Formula  Symmetry  Case  Theory  Volume [A^3/atom]
C15 Fe2Y  -  -  r²SCAN  16.6
Mn3N  P6322  -  r²SCAN  11.8
Ti2Ba2Te5  I4/mmm, No. 139  -  r²SCAN  32.6
AgPt3Ti2  Pbcm, No. 57  -  r²SCAN  15.8
Ir2TiO7  Pnna, No. 52  -  r2SCAN+rVV10  10.5
YGeO3  P21/c  -  r²SCAN  15.7
Sr4ON2  P4_122, No. 91  -  r²SCAN  22.0
OsLiO4  I-4m2, No. 119  -  r²SCAN  25.0
BeFe4V2Si  P4/mmm, No. 123  -  r²SCAN  10.4
AgCu2P2  I4/mmm, No. 139  -  r2SCAN+rVV10  14.7
Mg2Nb2MnIr3  Pn-3m  -  r²SCAN  15.6
In2O  Pbcm, No. 57  -  r²SCAN  22.3
NbLi3O3  Pnma, No. 62  -  r²SCAN  9.4
SrRu2SiBi2  P2_1/m, No. 11  -  r²SCAN  23.7
LaSr  P-3, No. 147  no spin  r²SCAN  46.7
Sn3Co8Ti4Si  I4/mmm, No. 139  -  r²SCAN  13.3